DFT results

| Compound | Symmetry | Case | Theory | Remark | net magnetic moment of the vacancy supercell relative to the pristine supercell [Bohr magnetons] |
|---|---|---|---|---|---|
| Bi2MgTe4 | R-3m | neutral vacant Te site | r²SCAN+rVV10 | - | 0.00 |
| ordered Sr0.5Ca0.5O2 | C2 | neutral vacant Sr site | r2SCAN meta-GGA | - | 2 |
| BaGa2Se4 | Cccm | neutral vacant Se site | r²SCAN+rVV10 | - | 0.00 |
| Zr3ZnN | Cmcm | neutral vacant N site | r2SCAN meta-GGA | - | 0.00 |
| CaMn2F6 | P42/mnm | neutral vacant Mn site | r²SCAN+U | - | 3 |
| ordered Hf0.2Zr0.8C | I4/mmm | neutral vacant C site | r2SCAN meta-GGA | - | 0.00 |
| Rb2Zn3O4 | C2/c | neutral vacant O site | r2SCAN meta-GGA | - | 0.00 |
| tungsten dinitride | P6422 | neutral vacant W site | r2SCAN meta-GGA | - | 2 |
| lead(II) oxide | P4/nmm | neutral vacant O site | r2SCAN meta-GGA | - | 0.00 |
| KInTe2 | I4/mcm | neutral vacant In site | r2SCAN meta-GGA | - | 1 |
| MnCoGa | I4mm | neutral vacant Co site | r2SCAN meta-GGA | - | -1 |
| Ho2Tl3 | P4/m | neutral vacant Tl site | r2SCAN meta-GGA | 4f moments left out | 0.00 |
| BiRu2O6 | P-31m | neutral vacant O site | r2SCAN meta-GGA | - | 0.00 |
| AgAl3As2Te2 | P-4m2 | neutral vacant Al site | r2SCAN meta-GGA | - | 0.00 |
| LaBO3 | Pnma | neutral O vacancy | r2SCAN meta-GGA | - | 0.00 |
| MgAuZn2 | I4/mmm | neutral vacant Zn site | r2SCAN meta-GGA | - | 0.00 |
| Ba3Nb2O2(PO4)4 | P-1 | neutral vacant Ba site | r2SCAN meta-GGA | - | 1.99 |
| MgFe2O(PO4)2 | Pnma | neutral vacant O site | r²SCAN+U | - | 2 |
| Ca2Pt2Pb | Fdd2 | neutral vacant Pt site | r2SCAN meta-GGA | - | 0.00 |
| ordered Mg0.5Cd0.5SiAs2 | I-4 | neutral vacant Cd site | r²SCAN+rVV10 | unsure | 0.00 |
| Ag2GeSeS2 | Cmc21 | neutral vacant Ag site | r²SCAN+rVV10 | - | 0.00 |
| MgNi2O3 | Immm | neutral vacant Ni site | r²SCAN+U | - | 0.00 |
| CdBeS2 | I-42d | neutral vacant S site | r2SCAN meta-GGA | - | 0.00 |
| ZrAu2 | I4/mmm | neutral vacant Zr site | r2SCAN meta-GGA | - | -2.75 |
| Ca3Bi2Te6 | R-3m | neutral Bi vacancy | r²SCAN+rVV10 | unsure | 0.00 |
| pyrochlore cadmium pyrotantalate | - | neutral vacant O site | r2SCAN meta-GGA | - | 0.00 |
| Mg2ZnTe3 | Cc | neutral vacant Zn site | r2SCAN meta-GGA | - | 2 |
| Ca3Mo2O7 | Cmc21 | neutral vacant O site | r2SCAN meta-GGA | - | 0.00 |
| Ni5ZrO4(BO3)2 | Pnma | neutral Ni vacancy | r²SCAN+U | - | 4 |
| BaMg2Ag9 | I41/amd | neutral vacant Mg site | r2SCAN meta-GGA | - | 0.00 |
| 3R-CuRhO2 | - | neutral vacant O site | r2SCAN meta-GGA | - | 0.00 |
| ZnTiN2 | R-3m | neutral N vacancy | r2SCAN meta-GGA | - | 0.00 |